Simulation summary

- Eu3Hf2S7 [No. 66]: PBE+U unit-cell parameter a 7.069 angstrom, cell length b 24.61 angstrom, lattice parameter c 6.959 angstrom